{"formula": "GdYP2", "sg": "#166", "xc": "r2SCAN meta-GGA", "μ_0M_s [T]": 0.87, "P(EF) [%]": 48}
{"formula": "Ti2Cu", "sg": "Cmcm", "xc": "r2SCAN meta-GGA", "Ti 3d PDOS per atom integrated over occupied states": 3.0, "occupied Ti 3d band center relative to the Fermi level [eV]": -1.43, "Cu 3d PDOS per atom integrated over occupied states": 9.7, "occupied Cu 3d band center relative to the Fermi level [eV]": -3.44}
{"formula": "BaPb2O2S", "sg": "#11", "xc": "r2SCAN+rVV10 shifted to the HSE06 gap", "static index of refraction (electronic only)": 2.39, "high-frequency relative permittivity": 5.73, "real refractive index (589 nm)": 2.56, "Δn (long-wavelength limit)": 0.135, "589 nm birefringence": 0.173, "Abbe number": 10}
{"formula": "FeTaSe4", "sg": "#10", "xc": "r2SCAN+rVV10", "ρ × λ (worst axis) [×10⁻¹⁶ Ω m²]": 278}
{"formula": "Cs3RbCu2As2", "sg": "#6", "xc": "r2SCAN+rVV10", "formation energy from the elements [eV/atom]": -0.44}
{"formula": "W6Ni6C", "sg": "Fd-3m", "xc": "r2SCAN meta-GGA", "unscreened Drude plasma energy [eV]": 2.33, "localized surface plasmon resonance quality factor −ε1/ε2 at 633 nm": 0.17, "solar absorptivity of the opaque material [%]": 34, "daylight transmittance of a 10 nm film [%]": 17, "mean ε2 over 800–2500 nm (interband only, no Drude term)": 70}
{"formula": "YAu11In", "sg": "#12", "xc": "r2SCAN meta-GGA", "unscreened Drude plasma energy [eV]": 4.84, "lowest principal unscreened plasma frequency [eV]": 4.26, "localized surface plasmon resonance quality factor −ε1/ε2 at 633 nm": 1.0, "solar absorptivity of the opaque material [%]": 29, "daylight transmittance of a 10 nm film [%]": 35, "spectral width of the hyperbolic regime [eV]": 0.00}
{"formula": "Sr2MnZn2As2O2", "sg": "#139", "xc": "r2SCAN meta-GGA", "EFG Vzz (Sr) [×10²¹ V/m²]": 2.06, "electric field gradient asymmetry η at the strontium nucleus": 0.00, "Sr quadrupolar coupling constant CQ (absolute value) [MHz]": 15.2, "highest zero-field quadrupole resonance frequency of the Sr nuclei [MHz]": 2.53, "EFG Vzz (Mn) [×10²¹ V/m²]": 12.5, "electric field gradient asymmetry η at the manganese nucleus": 0.00}